DFT results

HSE06 on r²SCAN geometries gives a Zn atom (bonded to 5 O; 3.46 Å from the defect) at an O vacancy (charge 0; the missing O was bonded to 1 In and 2 Ga; nearest metals Ga at 1.7 Å, Ga at 1.8 Å, In at 2.6 Å, In at 3.2 Å and Zn at 3.5 Å) in non-crystalline In–Ga–Zn oxide with [In]:[Ga]:[Zn] = 2:3:1 (remark: such values missed their lab check; a learned potential made the glass) a ⁶⁷Zn quadrupolar coupling constant C_Q of -24.7 MHz.

r²SCAN+rVV10 with HSE06 band edges predicts that Cd-site Mo (MoCd) in CdTe has a ZPL (e⁻ capture at q = +2) of 1.02 eV, a relaxation energy for electron capture in charge state +2 of 0.26 eV, a mean phonon energy ħω for electron capture at q = +2 of 13 meV, a lower bound on the Huang–Rhys factor S for electron capture in charge state +2 of 19.4, a classical electron capture barrier for charge state +2 of 0.56 eV and a luminescence band width at 300 K for capture of an electron by the defect with charge +2 of 0.28 eV.